At the r²SCAN+rVV10 level, P-4m2 AlInP2(001) [zincblende (100)] on Pm-3m BaSnO3(100), fit 2 shows a separation work of 1.51 J m-2, a minimum distance across the interface d_min of 2.18 Å and an interface dipole Δ of 0.530 eV.
According to r²SCAN+rVV10 with HSE06 band edges, tetragonal SnO2(110) on top of TiO2(100) [P42/mnm], coincidence cell 2 has a valence-band offset (SnO2 minus TiO2) of -0.644 eV and a conduction-band offset (SnO2 minus TiO2) of -1.17 eV.
At the r²SCAN+rVV10 with HSE06 band edges level, P63/mmc Zn(0001) on F-43m InSb(110) (remark: this method failed a lab check: a barrier's change between two metals on one substrate) shows a φBn of -0.159 eV and a φBp of 0.248 eV.
According to r²SCAN+rVV10 with HSE06 band edges, orthorhombic perovskite BaTiO3(010) on top of cubic SrTiO3(100), coincidence cell 3 has a valence-band offset (BaTiO3 minus SrTiO3) of -0.381 eV and a conduction-band offset (BaTiO3 minus SrTiO3) of -0.201 eV. When the interface of SrTiO3 with BaTiO3 is measured, the valence band offset is 0 eV (in size).
According to r²SCAN+rVV10, P63/mmc Ru(10-10) on P2/c ZnWO4(010) (remark: this method failed a lab check: work of separation) has a separation work of 1.47 J m-2.
According to HSE06 with r²SCAN's spin-orbit shift, a CH/CdI2 heterobilayer has a calculated band gap Eg of CdI2 of 3.12 eV and a calculated band gap Eg of CH of 4.32 eV.
At the r²SCAN+rVV10 level, trigonal TiSe2(0001) on C49 ZrSi2(010) shows a separation work of 1.91 J m-2, a minimum distance across the interface d_min of 2.65 Å and a work function difference (TiSe2 minus ZrSi2) of 2.15 eV.
At the r²SCAN+rVV10 level, cubic MgAu(110) on body-centered cubic Nb(110) shows a separation work of 3.24 J m-2, a minimum distance across the interface d_min of 2.82 Å and a work function difference (MgAu minus Nb) of -0.522 eV.
At the r²SCAN+rVV10 level, polar orthorhombic ZrO2(100) on tetragonal Ba3SiO5(001) shows a separation work of 1.34 J m-2, a minimum distance across the interface d_min of 1.93 Å and an interface dipole Δ of 3.40 eV.
At the r²SCAN+rVV10 level, Fddd Ag2SeO4(011) on I-42d AgInSe2(110) shows a separation work of 0.731 J m-2, a minimum distance across the interface d_min of 2.13 Å and an interface dipole Δ of 0.372 eV.
According to r²SCAN+rVV10, tetragonal Bi2O2Se(112) on B1 LiF(100) has a separation work of 0.299 J m-2, a minimum distance across the interface d_min of 2.61 Å and an interface dipole Δ of 0.286 eV.
According to r²SCAN+rVV10 with HSE06 band edges, Fm-3m LiCl(100) on Fd-3m Si(100), fit 2 has a valence-band offset (LiCl minus Si) of -3.40 eV and a conduction-band offset (LiCl minus Si) of 3.38 eV.
According to r²SCAN+rVV10, tetragonal BaCu2O2(112) on cubic Si(111) has a separation work of 2.84 J m-2, a minimum distance across the interface d_min of 1.67 Å and an interface dipole Δ of -1.27 eV.
At the r²SCAN+rVV10 with HSE06 band edges level, a MoO3/Bi2Se3 heterobilayer (remark: unreliable, as it has next to no gap; this method failed a lab check: barrier for holes) shows a valence-band offset (Bi2Se3 minus MoO3) of 2.65 eV.
At the r²SCAN+rVV10 level, monoclinic Ta6S(001) on cubic CoSi(110) shows a separation work of 4.55 J m-2, a minimum distance across the interface d_min of 2.32 Å and a work function difference (Ta6S minus CoSi) of -1.40 eV.
According to r²SCAN+rVV10, body-centered cubic Na(110) on hexagonal YSi2(11-20) has a separation work of 0.842 J m-2, a minimum distance across the interface d_min of 2.87 Å and a work function difference (Na minus YSi2) of -0.883 eV.
According to r²SCAN+rVV10 with HSE06 band edges, a fcc Cu(100)/scheelite-type SrZnF4(001) Schottky contact (remark: this method failed a lab check: a barrier's change between two metals on one substrate) has a φBn of 2.07 eV and a φBp of 5.58 eV.
At the a dielectric-dependent hybrid with spin–orbit coupling level, the SrTi0.5Sn0.5O3/KTaO3 heterojunction grown on SrTiO3(001) (remark: this method failed a lab check: barrier for electrons) shows a conduction-band offset (KTaO3 minus SrTi0.5Sn0.5O3) of -1.33 eV.
According to HSE06 with spin–orbit coupling, GaSb/Hg0.5Cd0.5Se on GaSb(110) has a valence-band offset (GaSb minus Hg0.5Cd0.5Se) of 1.00 eV, a calculated band gap Eg of GaSb of 0.593 eV and a calculated band gap Eg of Hg0.5Cd0.5Se of 0.515 eV.
At the r²SCAN+rVV10 level, R-3m KHoS2(10-14) on F-43m InP(110) shows a separation work of 0.589 J m-2, a minimum distance across the interface d_min of 2.64 Å and an interface dipole Δ of -1.13 eV.
At the r²SCAN+rVV10 level, fcc Cu(110) on rhombohedral Bi2Se3(0001) shows a minimum distance across the interface d_min of 2.33 Å and an interface dipole Δ of -0.124 eV.
According to r²SCAN+rVV10, P63/mmc PdTe(10-10) on P63/mmc AuSn(10-10) has a separation work of 1.56 J m-2, a minimum distance across the interface d_min of 2.74 Å and a work function difference (PdTe minus AuSn) of 0.600 eV.
At the r²SCAN+rVV10 with HSE06 band edges level, MoTe2 on BiClTe (remark: this method failed a lab check: barrier for holes) shows a valence-band offset (BiClTe minus MoTe2) of -0.875 eV.
According to r²SCAN+rVV10 with HSE06 band edges, P6/mmm YSi2(11-20) on I41/amd YPO4(100) (remark: this method failed a lab check: a barrier's change between two metals on one substrate) has a φBn of 2.90 eV and a φBp of 4.97 eV.
According to DFT (r2SCAN), Y3InN (Pm-3m) has a compression modulus of 92 GPa.
At the r²SCAN+rVV10 level, MgI2 on PdS2 shows an interlayer binding energy per unit area of 11.4 meV Å⁻², an interface spacing of 3.52 Å and an interface dipole Δ of -0.0802 eV.
According to r²SCAN+rVV10, Rh(111) on SrO(001) (rock salt structure) has an equilibrium interface separation deq of 2.50 Å.
According to r²SCAN+rVV10, body-centered cubic Na(110) on C-type Dy2O3(110) (remark: this method failed a lab check: work of separation) has a separation work of 0.741 J m-2.
According to r²SCAN+rVV10, hexagonal NbSe2(0001) on cubic Bi4Si3O12(110) (remark: this method failed a lab check: work of separation) has a separation work of 0.301 J m-2.
At the r²SCAN+rVV10 with HSE06 band edges level, monoclinic InTaO4(010) on top of 4H SiC(11-20) shows a valence-band offset (InTaO4 minus SiC) of -2.31 eV and a conduction-band offset (InTaO4 minus SiC) of -0.0962 eV.
According to r²SCAN+rVV10, Ta2O5(111) (B-type pentoxide structure) covered by Co(0001) (remark: this method failed a lab check: a work of adhesion's change between two substrates) has an ideal work of separation (W_sep) of 1.23 J m-2, an adhesion energy Wad (capped at twice the metal's surface energy) of 1.23 J m-2 and an equilibrium contact angle of 121 °.
According to r²SCAN+rVV10, tetragonal Ca4As2O(001) on B2 TlCl(110) has a separation work of 0.954 J m-2, a minimum distance across the interface d_min of 2.59 Å and an interface dipole Δ of -1.05 eV.